Calculated properties

[rev-vdW-DF2] PdCuZnAl (P4mm): theoretical band gap = 0.00 eV
[HSEsol] tetragonal PbCs2Cl2At2 (I4/mmm, No. 139): theoretical band gap = 3.01 eV
[HSE12s] monoclinic GaScN2(010) (C2/m, No. 12), 4.6 Å film (remark: doubtful: the cell's symmetry or starting geometry may have kept it from a lower structure): theoretical band gap = 0.42 eV
[HSE12] tetragonal InCaAs(110) (P4/nmm, No. 129), 11.7 Å film: theoretical band gap = 0.00 eV